CaZrAs₂ in R3̄m by DFT (r2SCAN) => interband part of Im ε(ω) at a photon energy of 0.5 eV 1.4, interband part of Im ε(ω) at a photon energy of 0.75 eV 0.46, interband part of Im ε(ω) at a photon energy of 1 eV 10, interband part of Im ε(ω) at a photon energy of 1.25 eV 23, interband part of Im ε(ω) at a photon energy of 1.5 eV 20, interband part of Im ε(ω) at a photon energy of 2 eV 14